{"formula": "WC-type zirconium monosulfide", "xc": "r²SCAN", "formation energy [eV/atom]": -1.89}